Computed values

Q: What does r²SCAN with spin-orbit coupling give for GaInCdTe₄ (I4̄)?
A: The fraction of the CBM spin texture along a single axis (r2SCAN) is 50 %, the overall weight of one spin axis in the CB-edge spin texture with the r2SCAN meta-GGA is 50 % and the ΔE_valley (VBM, r2SCAN) is 0.000 meV.